HSE06 on r2SCAN geometries gives an O atom (bonded to 1 Ga and 2 Zn; 3.46 Å from the defect) at an O vacancy (charge +2; the missing O was bonded to 1 Ga and 2 Zn; nearest metals Zn at 2.3 Å, Zn at 3.0 Å, Ga at 3.4 Å, Zn at 3.5 Å and Ga at 3.6 Å) in amorphous-phase InGaZnO4 (remark: such values missed their lab check; a learned potential made the glass; includes a lasting rearrangement of the glass) a C_Q (e²qQ/h) of ¹⁷O of 4.54 MHz.